Simulation summary

At the DFT (r2SCAN) level, Ca2YbReO6 (space group P21/c) shows a calculated full band gap of the gapped spin channel of 1.99 eV.
At the r²SCAN+U shifted to the HSE06 gap level, Sr2FeAmO6 (space group Fm-3m) shows a direct absorption coefficient at 589 nm of 0.00 per μm and a theoretical maximum power conversion efficiency of a 0.5 μm thick solar cell from direct absorption of 4.9 %.
According to r²SCAN+rVV10, RuLa5Te4 (space group #87) has an imaginary part of the dielectric constant due to interband transitions at 0.5 eV of 15, an imaginary part of the dielectric constant due to interband transitions at 0.75 eV of 12, an imaginary part of the dielectric constant due to interband transitions at 1 eV of 8.6, an imaginary part of the dielectric constant due to interband transitions at 1.25 eV of 4.6, an imaginary part of the dielectric constant due to interband transitions at 1.5 eV of 4.4 and an imaginary part of the dielectric constant due to interband transitions at 2 eV of 6.0.
According to r²SCAN+rVV10, C8H6O4S2W (space group #2) has an E_coh with spin-orbit coupling of 5.17 eV per atom.